Simulation summary

[r2SCAN] AcBr3 (P63/m): conduction-band effective mass = 0.80 m₀